| crystal | case | functional | remark | result |
|---|---|---|---|---|
| reaction Mo(C6H6)2* + O* → Mo(cyclo[CCHCHCHCHCH])(C6H6)* + OH* on Mo(321) | - | optB88-vdW//rev-vdW-DF2 | the same calculation in rev-vdW-DF2 missed its lab check; an adsorbate's ring lies on the surface, and has nearly left its metal; the barrier may be far too high, as the path may not begin at the reactant's lowest pose | activation barrier from reactants adsorbed at infinite separation 1.69 eV |
| SiHI3* → SiHI2* + I* on the Mo/Si-terminated (110) surface of tetragonal MoSi2 | - | rev-vdW-DF2 | it probably has a faster way to split; further bonds break past the saddle | TS I···Si distance (bond cleavage) 3.67 Å; TS imaginary mode frequency with a frozen slab (absolute value) 16 1/cm; net Bader charge of the adsorbate at the transition state -0.73 e; ZPE correction to the forward barrier -0.02 eV |
| gaseous BMe2Ph | name: dimethyl(phenyl)borane | ωB97M-V without VV10//ωB97X-D3(BJ) | - | electric dipole moment 0.39 D |
| Cl replacing Si at the NiSi2(111)/TiN(111) coincidence interface (Si-terminated NiSi2, N-terminated TiN) | one solute atom per 0.88 nm², matched at 7:12 surface cells, rotated by 10.9°, TiN strained by -2.8% and -2.8% | RPBE | the same calculation in r2SCAN missed its lab check; an idealized interface, with no sites tried inside the TiN; the fracture surfaces are metastable; a lower, rearranged form isn't counted; the conductor would break within itself first | Rice-Wang change in work of separation per solute atom, solute on the NiSi2 fracture surface (negative if embrittling) -3.24 eV |